First-principles data

DFT-LDA run on VCd3 (space group I4/mmm), lattice fixed to that of VAl3 finished: net magnetization = 0.30 μB/atom